Computed values

crystal	space group	method	result
OsMnSe2	P-4m2	rev-vdW-DF2	volume per atom 19.9 Å³/atom
Ru3YB2	P6/mmm	LDA	near-Fermi-level density of states (DOS, window half-width ≈ 0.2 eV) 0.576 states/eV per atom